First-principles data

According to vdW-DF-cx, the (100) AlZn2AgSe4 surface (I-42m) (8.6 Å thin film) has an E_vac − E_VBM of 5.50 eV.
According to PBEsol+DMFT, the neutral boron interstitial (B_i) in InCu6O8Cl (Fm-3m) (supercell of 32 atoms) has a maximum long-time d-shell magnetic moment in the paramagnetic phase of 0.853 Bohr magnetons and a maximum equal-time d-shell moment of 0.945 Bohr magnetons.
According to DFT (PBEsol), SnCa3Sr3Si2 (P-62c) has a ΔHf of -0.51 eV per atom.
At the hybrid DFT (HSE06) level, the (11-20) TaZr3C2N2 surface (R-3m) (6.4 Å thin film) (remark: doubtful) shows a DOS within ~0.2 eV of EF of 0.339 states/eV per atom.
According to hybrid DFT (HSE06), In substituting for Ti in Ruddlesden–Popper Sr3Ti2O7 (I4/mmm) (1 in 8) has a theoretical maximum bandgap in the neighbourhood of the Fermi energy of 3.016 eV, a net magnetic moment of the simulation cell (spin only) of 1 Bohr magnetons and a largest on-site spin moment of 0.330 Bohr magnetons. In experiments on undoped Sr3Ti2O7 (layered perovskite, I4/mmm), the band gap is 3.2 eV.
At the DFT (r2SCAN) level, the (110) surface of Hf2Zr3C2N3 (I4/mmm) (9.2 Å film) shows a WF of 2.53 eV.
According to r2SCAN+rVV10, the (100) V8N surface (P4_2/mnm) (4.3 Å thin film) has a DOS within ~0.2 eV of EF of 1.497 states/eV per atom.
At the hybrid DFT (HSE06) level, the (100) surface of CaLa2ThN4 (I4/mmm) (10.2 Å film) shows a theoretical E_gap of 1.95 eV.